Simulation summary

DLPNO-CCSD(T)/CBS//B3LYP-D4 plus ωB97M-V/SMD solvation with no outer waters gives the aqueous half-reaction [Sn(C6H4O2)(OH)4]²⁻ + 2 H⁺ + 2 e⁻ ⇌ [Sn(C6H4O2)(OH)2]²⁻ + 2 H2O (ligand, in any protonation state: catecholate) (remark: the same calculation in ωB97M-V/SMD missed its lab check; the method's mean absolute error on like measurements is 0.29 V) a standard reduction potential E° versus the standard hydrogen electrode of -0.16 V.
DLPNO-CCSD(T)/CBS//B3LYP-D4 plus ωB97M-V/SMD solvation with no outer waters gives the electrode reaction [TeOF5(OH)]²⁻ + 2H⁺ + 2e⁻ ⇄ [TeF5(OH)]²⁻ + H2O (aqueous) (remark: the same calculation in ωB97M-V/SMD missed its lab check; the method's mean absolute error on like measurements is 0.29 V) a standard reduction potential E° versus the standard hydrogen electrode of 1.19 V.
PBE0-D3(BJ)/SMD//B3LYP-D4 with no outer waters and a literature proton hydration energy gives the aqueous half-reaction [CuF(H2O)5]²⁺ + e⁻ ⇌ [CuF(H2O)5]⁺ (remark: the same calculation in ωB97M-V/SMD missed its lab check; the method's mean absolute error on like measurements is 0.38 V) a standard reduction potential E° versus the standard hydrogen electrode of 3.03 V.